DFT results

Within DFT (r2SCAN), SrNi₂Al₅ in Immm is found to have a maximum ρλ over the transport axes of 20.3 ×10⁻¹⁶ Ω m². Within DFT (r2SCAN), La₂AgIn₃ in Cm is found to have a maximum ρλ over the transport axes of 32.5 ×10⁻¹⁶ Ω m² and a degree of spin polarization of the current of 14 %. Within DFT (r2SCAN), ordered Ba₀.₅Sr₀.₅Si in Pmc2₁ is found to have a maximum ρλ over the transport axes of 129 ×10⁻¹⁶ Ω m². Ca2MnGe2 in C2/m was studied in DFT (r2SCAN), where its maximum ρλ over the transport axes equals 393 ×10⁻¹⁶ Ω m². AgMgSe₂ in P4/mmm was studied in DFT (r2SCAN), where its maximum ρλ over the transport axes equals 17.2 ×10⁻¹⁶ Ω m². EuRhAl₄Si₂ in P4/mmm was studied in DFT (r2SCAN), where its maximum ρλ over the transport axes equals 31.2 ×10⁻¹⁶ Ω m². La₄Rh₃Ga₁₆ in P4/mmm was studied in DFT (r2SCAN), where its maximum ρλ over the transport axes equals 76.3 ×10⁻¹⁶ Ω m². TiIrSi in Pnma was studied in DFT (r2SCAN), where its maximum ρλ over the transport axes equals 23.9 ×10⁻¹⁶ Ω m². Within DFT (r2SCAN), FeNi14Sb in P4/mmm is found to have a maximum ρλ over the transport axes of 10.6 ×10⁻¹⁶ Ω m² and a degree of spin polarization of the current of 60 %. Within DFT (r2SCAN), CaNiAs in P6̄m2 is found to have a maximum ρλ over the transport axes of 31.0 ×10⁻¹⁶ Ω m². Within DFT (r2SCAN), BaSn₂ in P6₃/mmc is found to have a maximum ρλ over the transport axes of 272 ×10⁻¹⁶ Ω m². Within DFT (r2SCAN), Zr4VRu5 in P4/mmm is found to have a maximum ρλ over the transport axes of 25.5 ×10⁻¹⁶ Ω m². SrCa4Pt2 in P21/m was studied in DFT (r2SCAN), where its maximum ρλ over the transport axes equals 45.1 ×10⁻¹⁶ Ω m². ordered Zr₀.₅Ti₀.₅Pt₃ in P6₃/mmc was studied in DFT (r2SCAN), where its maximum ρλ over the transport axes equals 141 ×10⁻¹⁶ Ω m². YHf₂Pt₂ in I4/mmm was studied in DFT (r2SCAN), where its maximum ρλ over the transport axes equals 16.6 ×10⁻¹⁶ Ω m². Within r²SCAN+rVV10, KPdSb₂ in R3m is found to have a maximum ρλ over the transport axes of 242 ×10⁻¹⁶ Ω m².